DFT results

crystal; space group; system; functional; result
gallium aluminum antimonide (Ga3AlSb4); P-4m2, tetragonal; -; r²SCAN+D4; volume 28.7 Å3/atom
MgWS4; P2/c; -; r²SCANh; volume 20.4 Å3/atom
Ga3BP3Sb; Amm2, orthorhombic; -; PBEsol; lowest optical phonon frequency at Γ (imaginary shown as negative) 26.23 cm⁻¹
hexagonal diamond silicon; -; -0.5% [0001] uniaxial strain; WC; "strain energy 0.307 meV per atom; stress along the uniaxial loading direction (positive for tension) -0.985 GPa"